DFT results

amorphous InGaZnO<sub>4</sub> cooled from the melt at 270 K/ps, O atom (bonded to 2 In and 2 Zn; to 2 In and 1 Zn without the defect; 3.38 Å from the defect) at an O vacancy (charge 0; the missing O was bonded to 1 In, 1 Ga and 2 Zn; nearest metals In at 1.6 Å, Zn at 1.8 Å, Ga at 2.3 Å, Zn at 2.8 Å and Ga at 3.4 Å) by DFT (r2SCAN) (remark: such values missed their lab check; a learned potential made the glass) -> quadrupole coupling C_Q of ¹⁷O 2.93 MHz, field-gradient asymmetry η 0.40
hydroxylated α-quartz SiO<sub>2</sub>(0001) surface with a geminal silanol density of 9.7 OH/nm², etch step (*O)2Si(OH)2 + HF(g) + HF(g) → (*O)SiF(OH)2 + *OH + HF(g) (HF breaking the Si-O back bond, with a second HF as the proton's relay), A = 1.44 nm² per surface cell by rev-vdW-DF2//r2SCAN+rVV10 (remark: r2SCAN+rVV10 missed its lab check on barriers; a higher saddle may lie on the way; a lower path may exist; the saddle covers only a later part of the step) -> activation barrier (from the adsorbed state) 1.80 eV, transition-state energy (relative to the separated reactants) 0.70 eV
Ru(0001), with a quarter layer of O in hcp hollows (2×2), surface Ru atom (bonded to H and 9 Ru; 1.2 Å below the adsorbate-free surface's top heavy atom; one of 2 alike) beside reacted AsH3 (split into As (on Ru) and 3 × H (on Ru)), coverage 0.99 per nm² by RPBE ΔSCF on r2SCAN+rVV10 geometries (remark: its lab check passed, but had no case like this; other products may be lower) -> core-level Ru 3d5/2 binding energy (from the Fermi level, calibrated to one measured line) 279.54 eV, core-level Ru 3d5/2 binding-energy shift (relative to the substrate's own line) -0.45 eV